transition-state theory on optB88-vdW//r²SCAN+rVV10 run on clean Ru(0001) surface, MoO2Cl2 adsorbed on a full inhibitor layer of 3-hexyne (bound by hexyne → C6H9* + ½ H2; 3.2 per nm²), cell footprint 1.57 nm², gas pressure set to 10 Pa (remark: not checked against measurements; with estimated vibrations) finished: log10 of the equilibrium fractional coverage by the intact molecule, ignoring reactions (400 °C) = -8.0